Simulation summary

compound  space group  functional  enthalpy of formation [eV per atom]
K₃TaBr₈  P6₃mc  r²SCAN+rVV10  -1.48